Simulation summary

When Rh3CoGa2 (#164) is calculated with LDA, the total magnetic moment per atom is 0.45 μB/atom.